We ran DFT (r2SCAN) on BaMn3RuF11 (P6_3) (remark: the magnetic order is undecided) and found that its largest local moment is 4.23 μB, its saturation magnetization is 0.21 T and its lowest energy among non-FM spin configurations, referenced to FM is -15 meV per magnetic atom.
When a (100)-oriented ZrNbFe4 surface (F-43m) is calculated with r²SCAN+rVV10, the surface formation energy is 2.88 J/m².
When Mn2WO7 (P-1) is calculated with r²SCAN+U+rVV10, the theoretical density is 6.72 g cm⁻³ and the formation energy with respect to competing phases is 54 meV per atom.
When ScSiBi4 (P2_1/m) is calculated with r²SCAN+rVV10, the volume is 27.6 A^3/atom.
We ran r²SCAN+rVV10 on Sc2SnTe4 (C2/m) (NSP calculation) and found that its volume is 31.2 A^3/atom.
We ran DFT (r2SCAN) on Zr3TaRu4B8 (Pm) and found that its volume is 11.2 A^3/atom.
When Ir2Si3 (Cmc21) is calculated with DFT (r2SCAN), the net magnetization is 0.00 Bohr magnetons per atom.
We ran r²SCAN+rVV10 on CdTe (cadmium telluride) (Pnma) and found that its theoretical density is 5.60 g cm⁻³, its formation energy with respect to competing phases is 38 meV per atom and its cohesive energy is 2.38 eV per atom. Measurements on CdTe (F-43m) find a cohesive energy of 2.06 eV per atom (heats of formation). Measurements on CdTe (zincblende, F-43m) find a density of 5.87 g/cm³.
We ran DFT (r2SCAN) on Cu2AuGe (P6_3/mmc) and found that its volume is 15.1 A^3/atom.
When In2TeSe5 (P1) is calculated with r²SCAN+rVV10, the computed band gap is 0.22 eV.
When a (001)-oriented Hf2Se3 surface (Fddd) is calculated with DFT (r2SCAN), the electron work function is 4.02 eV.
When Tl3Lu2CuCd3Zn3Mn2S13 (Cm) is calculated with DFT (r2SCAN), the computed band gap is 0.44 eV.